With r2SCAN+SOC, we obtain for Au on the Zn site (Au_{Zn}) in Mg4NiZn [#69] (1 in 4) (remark: doubtful: it includes the strain energy of another functional's geometry) a ΔE_sub of -1.31 eV.
Calculations on a (110) slab of Ta2VFe [#123] (6.5 Å film) with PBEsol yield a γ_surf of 2.94 J m⁻².
Calculations on Rh3Ga2Al2 [#166] with HSE06 yield a density of states N(E) averaged over approximately EF ± 0.4 eV of 0.339 states/eV per atom.
With PBEsol, we obtain for a (100) slab of ZrPd2Cu [#139] (7.9 Å film) a γ_surf of 2.18 J m⁻².
Calculations on TaRuSi [#62] with PET-MAD-S 1.6 (machine-learned potential) (remark: without LO-TO splitting) yield a highest optical phonon frequency at Γ of 378 cm^-1.
With r2SCAN, we obtain for Be on the Si site (Be_{Si}) in β-Si3N4 (1 in 18) an a of 7.603 Å, a length of lattice vector c of 2.900 Å, a doped-site bond distance d_avg, averaged over the 4 nearest neighbours of 1.738 Å and a change in average atomic volume of -0.042 %.
Calculations on a (101) slab of Cs2TcBr4I2 [#139] (12.4 Å film) with r2SCAN yield a workfunction of 5.22 eV.
With r2SCAN+SOC, we obtain for a neutral Ru vacancy defect (Vac_{Ru}) (next to 8 Ti) in Ti2Ru3Ga [#123] (24-atom cell, from the pure elements) a ΔEf of 3.24 eV.
Calculations on ZrTi2NiSi4 [Pm] with PBEsol yield a density of states N(E) averaged over approximately EF ± 0.4 eV of 0.586 states/eV per atom, a Hill shear modulus of 62.34 GPa, a polycrystalline Young's modulus (Hill) of 164.8 GPa and a Hill-averaged Poisson ratio of 0.322.
With r2SCAN, we obtain for YbGd2In3 [#164] an atomic volume of 27.0 Å³ per atom.
Calculations on a (111) slab of antifluorite Mg2C (15.7 Å film) with HSE06 yield an electron affinity of 1.80 eV.
With r2SCAN+D3(BJ)+SOC, we obtain for Ag2CdSiS4 [#31] a formation energy of -0.62 eV per atom.
With PBEsol, we obtain for CaAgZnSi2 [#119] a density of states N(E) averaged over approximately EF ± 0.4 eV of 0.199 states/eV per atom.
Calculations on the (010) surface of AgCuAu2Sn2 [Cmme] (19.9 Å film) with vdW-DF3-opt2 (remark: doubtful: it includes the strain energy of another functional's geometry) yield a γ_surf of 0.81 J m⁻².
Calculations on a (001) film of Y2PtSi (about 7 Å thick (on the ordered crystal's own axes), with La for the outermost Y) with HSEsol+SOC yield a workfunction of 2.02 eV.
Calculations on a (110) slab of MgTaPt2 [#123] (6.1 Å film) with r2SCAN+SOC yield a workfunction of 4.43 eV.